DFT results

MnRh3Zn3 [R-3m] was studied in r²SCAN, where its mean Bader basin volume (Mn) equals 12.1 Å³, its mean Bader basin volume (Rh) equals 18.0 Å³ and its mean Bader basin volume (Zn) equals 12.7 Å³.
C13H11CuN3O6 [P-1] was studied in r²SCAN+rVV10, where its mean Bader basin volume (Cu) equals 10.7 Å³, its mean Bader basin volume (C) equals 9.0 Å³, its mean Bader basin volume (O) equals 16.1 Å³, its mean Bader basin volume (N) equals 12.8 Å³ and its mean Bader basin volume (H) equals 4.8 Å³.
Fe5P4Ti3 [Pm] was studied in r²SCAN, where its mean Bader basin volume (Ti) equals 9.3 Å³, its mean Bader basin volume (Fe) equals 10.9 Å³ and its mean Bader basin volume (P) equals 15.9 Å³.
Within r²SCAN+rVV10, C14H16CdN10O8 [P-1] is found to have a mean Bader basin volume (Cd) of 15.7 Å³, a mean Bader basin volume (C) of 8.6 Å³, a mean Bader basin volume (O) of 18.1 Å³, a mean Bader basin volume (N) of 13.2 Å³ and a mean Bader basin volume (H) of 3.3 Å³.
Within r²SCAN+U, Cr2O24P6SbTi3 [P1] is found to have a mean Bader basin volume (Cr) of 12.8 Å³, a mean Bader basin volume (Ti) of 7.4 Å³, a mean Bader basin volume (Sb) of 15.9 Å³, a mean Bader basin volume (P) of 2.8 Å³ and a mean Bader basin volume (O) of 15.6 Å³.
Cs2MoSe4 [Pnma] was studied in r²SCAN+rVV10, where its mean Bader basin volume (Cs) equals 37.9 Å³, its mean Bader basin volume (Mo) equals 16.4 Å³ and its mean Bader basin volume (Se) equals 39.7 Å³.
InMg3 [P6_3/mmc] was studied in r²SCAN, where its mean Bader basin volume (Mg) equals 10.7 Å³ and its mean Bader basin volume (In) equals 56.8 Å³.
Within r²SCAN+U, InO6Sr2W [P2_1/c] is found to have a mean Bader basin volume (Sr) of 16.1 Å³, a mean Bader basin volume (In) of 11.2 Å³, a mean Bader basin volume (W) of 9.6 Å³ and a mean Bader basin volume (O) of 13.4 Å³.
Within r²SCAN, Ca3Al2N4 [C2/c] is found to have a mean Bader basin volume (Ca) of 12.1 Å³, a mean Bader basin volume (Al) of 3.9 Å³ and a mean Bader basin volume (N) of 18.7 Å³.
Ba8Br4NP3 [R-3m] was studied in r²SCAN+rVV10, where its mean Bader basin volume (Ba) equals 29.5 Å³, its mean Bader basin volume (P) equals 41.6 Å³, its mean Bader basin volume (N) equals 26.0 Å³ and its mean Bader basin volume (Br) equals 43.1 Å³.
CaF12K4Zn3 [Im-3m] was studied in r²SCAN, where its mean Bader basin volume (K) equals 18.6 Å³, its mean Bader basin volume (Ca) equals 10.7 Å³, its mean Bader basin volume (Zn) equals 8.4 Å³ and its mean Bader basin volume (F) equals 14.4 Å³.
Zr3Se4 [Cmmm] was studied in r²SCAN, where its mean Bader basin volume (Zr) equals 14.5 Å³ and its mean Bader basin volume (Se) equals 28.3 Å³.